DFT results

At the LAK level, ZrPtSSe3 in Pm (remark: doubtful) shows an electron effective mass of 0.51 electron masses. At the HSE06 level, CsHTe in P21/m shows an electron effective mass of 0.41 electron masses. At the r2SCAN level, SrSnSe2 in Pmc21 shows an electron effective mass of 0.17 electron masses. According to r2SCAN, CdP2 in Pna21 has an electron effective mass of 0.51 electron masses. According to vdW-DF, LaCN2Cl in P21/m has an electron effective mass of 3.74 electron masses. At the rSCAN level, W2Mo2Se3Te5 in P3m1 ((0001) plane strained biaxially by -4.5%, remaining dimensions unchanged) shows an electron effective mass of 0.41 electron masses. According to PBEsol, MgZn5S3Te3 in P3m1 (+1.5% uniaxial strain along [11-20], other dimensions held) has an electron effective mass of 0.13 electron masses. According to HSE06, Ti2P2O9 in P21/c (-0.8% uniaxial strain along [010]) (remark: doubtful) has an electron effective mass of 5.23 electron masses. At the BEEF-vdW level, C18H12N4 in P-1 shows an electron effective mass of 1.50 electron masses. According to r2SCAN, SrTa2O6 in P-31m (+2.4% (10-10) biaxial strain) (remark: doubtful) has an electron effective mass of 1.59 electron masses. At the HSE06+D3 level, La2SnBr2 in R-3m shows an electron effective mass of 0.35 electron masses. At the r²SCAN+rVV10 level, Li2CdTe2 in P21/m (under 1.5 GPa pressure) shows an electron effective mass of 0.33 electron masses.